DFT results

An O atom (bonded to 2 In and 1 Ga; 3.69 Å from the defect) at interstitial H (charge +1; as a hydroxyl; nearest metals Ga at 2.3 Å, Ga at 2.4 Å, Zn at 2.6 Å, Zn at 2.6 Å and Ga at 2.9 Å) in InGaZnO4 with an amorphous structure was studied in HSE06 on r2SCAN geometries (remark: such values missed their lab check; a learned potential made the glass), where its ¹⁷O QCC (C_Q) equals 5.33 MHz.